Computed values

Formula & Symmetry & System & Theory & ΔHf [eV atom⁻¹] \\
\hline
ZrTiN2 & R-3m & - & DFT (r2SCAN) & -1.93 \\
BiBr3 & C2/m & atomically thin sheet, 1-layer-thick film & rev-vdW-DF2 & -0.93 \\
Hf4Zr2TiIrSi8 & Pm & - & PET-OMat-S (machine-learned potential) & -0.73 \\
Cd4TeSe2S & P-42m & - & DFT (r2SCAN) & -0.70 \\